bismuth tin sulfide (Bi2SnS4) in No. 166 by r²SCAN+rVV10 -> Bader partial charge averaged over Bi sites 1.30 e, Bader partial charge averaged over Sn sites 1.09 e, Bader partial charge averaged over S sites -0.92 e
CoBaAtO6 in No. 149 by r²SCAN+U -> Bader partial charge averaged over Ba sites 1.71 e, Bader partial charge averaged over Co sites 1.55 e, Bader partial charge averaged over At sites 3.23 e, Bader partial charge averaged over O sites -1.08 e